- V2Ru [P-3m1], (10-10) surface, 10.9 Å film: r2SCAN+D3(BJ)-ATM+SOC work function 4.19 eV
- MgV2Cl6 [C2/m]: rVV10 (remark: not the ground state) volume 21.9 Å³/atom
- Al2O3 [C2/c], (010) surface, 8.6 Å film: DFT-PBEsol electron affinity 3.62 eV; vs experiment: Al2O3 (amorphous): electron affinity = 3 eV
- Zn3Cd5SeTe7 [Pmm2]: DFT-r2SCAN calculated band gap 1.16 eV
- In3Ga5P2Sb6 [Pmm2], As_{P} defect (next to 2 Ga and 2 In), 1/4 substitution: DFT-HSE06 (remark: doubtful: it includes the strain energy of another functional's geometry) substitution energy -0.16 eV
- La6SbTe3S2 [C2/m], (010)-oriented surface, film thickness 13.0 Å: DFT-PBEsol work function 2.51 eV
- Ca2Mg3InZn8 [P-4m2]: MS0 (remark: doubtful) density of states within about 0.4 eV of the Fermi level 0.286 states/eV per atom
- Cr3Si-type V3Pt: DFT-HSE06 density of states within about 0.4 eV of the Fermi level 0.737 states/eV per atom
- TiHf2TaSe8 [C2/m], Sb substituting for Se (next to 1 Hf and 2 Ta), 1 in 24: r2SCAN+D3(BJ) density of states within about 0.4 eV of the Fermi level 0.328 states/eV per atom
- Hf3Cr2N5 [I4/mmm]: SevenNet-l3i5 (machine-learned potential) shear modulus (Hill average) 77.96 GPa, Young's modulus (Hill average) 211.9 GPa, elastic constant C11 336.8 GPa, elastic constant C12 195.7 GPa, elastic constant C13 193.6 GPa, elastic constant C33 433.7 GPa
- MgCr6P4 [P-6m2], Mg_{Cr}^0 defect (11-fold site), 33-atom host supercell: DFT-HSE06 (remark: doubtful: the cells may be in different spin or electronic states, so their differences needn't come from the stated change) density of states within about 0.4 eV of the Fermi level 0.270 states/eV per atom, spin polarisation near the Fermi level -44.82 %, net spin moment of the cell 23.98 μB, largest spin moment on one atom 2.375 μB
- Pb6SnSe4Te3 [Cm]: DFT-r2SCAN lattice constant a 7.726 Å, lattice constant b 4.461 Å, lattice constant c 25.61 Å
- AgCu3Al2 [P3m1], (11-20)-oriented surface, film thickness 5.5 Å: DFT-PBEsol (remark: doubtful: this method may have relaxed the cell to another structure than the given one) surface energy 1.33 J/m2
- α-Ga2O3 [R-3c], (0001) surface, 6.7 Å film: DFT (LDA) electron affinity 4.60 eV; vs experiment: Ga2O3 (C2/m): electron affinity = 4 eV
- Zr2MoB6 [P6/mmm]: SevenNet-0 (machine-learned potential) volume 9.8 Å³/atom
- RuPt5 [P4/mmm], (110)-oriented surface, film thickness 7.7 Å: HSEsol density of states within about 0.2 eV of the Fermi level 0.902 states/eV per atom